DFT results

Compound  Symmetry  Method  Result
barium iridium arsenide (BaIr2As2)  C2/c  r2SCAN meta-GGA  ε2^inter(0.5 eV) 28; ε2^inter(0.75 eV) 22; ε2^inter(1 eV) 20; ε2^inter(1.25 eV) 21; ε2^inter(1.5 eV) 20; ε2^inter(2 eV) 13
La2Ag6Zn  P-3m1  r2SCAN meta-GGA  ε2^inter(3 eV) 6.6; ε2^inter(5 eV) 6.9
HfTi3Pd12 intermetallic  P4/mmm  r2SCAN meta-GGA  ε2^inter(3 eV) 32; ε2^inter(5 eV) 6.8
titanium indium carbide (Ti2InC)  R-3m  r2SCAN meta-GGA  ε2^inter(3 eV) 15; ε2^inter(5 eV) 10
HfZnAl  P-6m2  r2SCAN meta-GGA  ε2^inter(0.5 eV) 20; ε2^inter(0.75 eV) 19; ε2^inter(1 eV) 22; ε2^inter(1.25 eV) 24; ε2^inter(1.5 eV) 21; ε2^inter(2 eV) 18
palladium gold antimonide (Pd6Au5Sb)  Immm  r2SCAN meta-GGA  ε2^inter(3 eV) 9.8; ε2^inter(5 eV) 6.0
cerium iridium silicide (CeIrSi)  P213  r2SCAN meta-GGA  ε2^inter(0.5 eV) 29; ε2^inter(0.75 eV) 31; ε2^inter(1 eV) 32; ε2^inter(1.25 eV) 29; ε2^inter(1.5 eV) 27; ε2^inter(2 eV) 22
Mg2Hf3Ag2 intermetallic  Cmmm  r2SCAN meta-GGA  ε2^inter(3 eV) 11; ε2^inter(5 eV) 4.3
zirconium nickel carbide (ZrNiC)  P-62m  r2SCAN meta-GGA  ε2^inter(3 eV) 17; ε2^inter(5 eV) 10
Sc2HfIr  Cmcm  r2SCAN meta-GGA  ε2^inter(3 eV) 10; ε2^inter(5 eV) 8.7
lanthanum iridium gold silicide (La2Ir3AuSi4)  P-4m2  r2SCAN meta-GGA  ε2^inter(3 eV) 10; ε2^inter(5 eV) 9.7
hafnium titanium indium nitride (Hf2TiInN)  P4/mmm  r2SCAN meta-GGA  ε2^inter(0.5 eV) 57; ε2^inter(0.75 eV) 44; ε2^inter(1 eV) 32; ε2^inter(1.25 eV) 22; ε2^inter(1.5 eV) 19; ε2^inter(2 eV) 16
Ta2CrFe intermetallic  Cmcm  r2SCAN meta-GGA  ε2^inter(0.5 eV) 91; ε2^inter(0.75 eV) 64; ε2^inter(1 eV) 49; ε2^inter(1.25 eV) 42; ε2^inter(1.5 eV) 35; ε2^inter(2 eV) 32
tantalum manganese germanide (Ta2Mn3Ge)  P63/mmc  r2SCAN meta-GGA  ε2^inter(3 eV) 17; ε2^inter(5 eV) 12
Ac4B4Br5  C2/m  r2SCAN+rVV10  ε2^inter(0.5 eV) 2.4; ε2^inter(0.75 eV) 15; ε2^inter(1 eV) 7.8; ε2^inter(1.25 eV) 3.2; ε2^inter(1.5 eV) 2.8; ε2^inter(2 eV) 3.4
Sr2PtGe2  C2/m  r2SCAN meta-GGA  ε2^inter(0.5 eV) 38; ε2^inter(0.75 eV) 21; ε2^inter(1 eV) 14; ε2^inter(1.25 eV) 12; ε2^inter(1.5 eV) 11; ε2^inter(2 eV) 9.7
Ni5PtSn2  I4/mmm  r2SCAN meta-GGA  ε2^inter(3 eV) 10; ε2^inter(5 eV) 8.2
Sr2PtZn intermetallic  P21/m  r2SCAN meta-GGA  ε2^inter(3 eV) 5.7; ε2^inter(5 eV) 2.8
Ca2Mg3Ir2 intermetallic  C2/m  r2SCAN meta-GGA  ε2^inter(0.5 eV) 60; ε2^inter(0.75 eV) 54; ε2^inter(1 eV) 34; ε2^inter(1.25 eV) 22; ε2^inter(1.5 eV) 22; ε2^inter(2 eV) 13
ScNi4Al3 intermetallic  R-3m  r2SCAN meta-GGA  ε2^inter(3 eV) 11; ε2^inter(5 eV) 9.9
Mg4Au5Bi intermetallic  P4/mmm  r2SCAN meta-GGA  ε2^inter(0.5 eV) 129; ε2^inter(0.75 eV) 95; ε2^inter(1 eV) 55; ε2^inter(1.25 eV) 38; ε2^inter(1.5 eV) 31; ε2^inter(2 eV) 16
La4Mg3Ni2  P2/m  r2SCAN meta-GGA  ε2^inter(3 eV) 9.2; ε2^inter(5 eV) 4.9
lanthanum cobalt iridium nitride (La2CoIrN)  P4/mmm  r2SCAN meta-GGA  ε2^inter(0.5 eV) 32; ε2^inter(0.75 eV) 38; ε2^inter(1 eV) 36; ε2^inter(1.25 eV) 28; ε2^inter(1.5 eV) 21; ε2^inter(2 eV) 23
strontium calcium gold antimonide (SrCaAu2Sb2)  P-3m1  r2SCAN+rVV10  ε2^inter(3 eV) 13; ε2^inter(5 eV) 6.4
Ag6Al  C2/m  r2SCAN meta-GGA  ε2^inter(3 eV) 4.9; ε2^inter(5 eV) 3.7
C14 Laves phase TiFe2  P63/mmc  r2SCAN meta-GGA  ε2^inter(0.5 eV) 58; ε2^inter(0.75 eV) 59; ε2^inter(1 eV) 33; ε2^inter(1.25 eV) 35; ε2^inter(1.5 eV) 38; ε2^inter(2 eV) 33
samarium ruthenium germanide (Sm2Ru3Ge5)  Ibam  r2SCAN meta-GGA  ε2^inter(0.5 eV) 35; ε2^inter(0.75 eV) 34; ε2^inter(1 eV) 27; ε2^inter(1.25 eV) 22; ε2^inter(1.5 eV) 18; ε2^inter(2 eV) 16
Sc2ZrNiAu2Al3  Amm2  r2SCAN meta-GGA  ε2^inter(0.5 eV) 52; ε2^inter(0.75 eV) 36; ε2^inter(1 eV) 35; ε2^inter(1.25 eV) 31; ε2^inter(1.5 eV) 25; ε2^inter(2 eV) 19
lanthanum magnesium nickel germanide (La2MgNi4Ge3)  P-4m2  r2SCAN meta-GGA  ε2^inter(0.5 eV) 95; ε2^inter(0.75 eV) 38; ε2^inter(1 eV) 25; ε2^inter(1.25 eV) 17; ε2^inter(1.5 eV) 17; ε2^inter(2 eV) 15
La3Ru2Au intermetallic  P4/mmm  r2SCAN meta-GGA  ε2^inter(3 eV) 15; ε2^inter(5 eV) 7.6
TaCoB3  Cmcm  r2SCAN meta-GGA  ε2^inter(0.5 eV) 46; ε2^inter(0.75 eV) 44; ε2^inter(1 eV) 34; ε2^inter(1.25 eV) 28; ε2^inter(1.5 eV) 37; ε2^inter(2 eV) 28
V2Ni6Cu intermetallic  P42/mnm  r2SCAN meta-GGA  ε2^inter(3 eV) 21; ε2^inter(5 eV) 6.0